First-principles data

When Y10Sn3As3 (P-62m) is calculated with r2SCAN meta-GGA, the imaginary part of the dielectric constant due to interband transitions at 3 eV is 13 and the imaginary part of the dielectric constant due to interband transitions at 5 eV is 9.6.

We ran r2SCAN meta-GGA on Sc4PSe3 (Cmmm) and found that its imaginary part of the dielectric constant due to interband transitions at 0.5 eV is 21, its imaginary part of the dielectric constant due to interband transitions at 0.75 eV is 15, its imaginary part of the dielectric constant due to interband transitions at 1 eV is 21, its imaginary part of the dielectric constant due to interband transitions at 1.25 eV is 10, its imaginary part of the dielectric constant due to interband transitions at 1.5 eV is 6.0 and its imaginary part of the dielectric constant due to interband transitions at 2 eV is 3.6.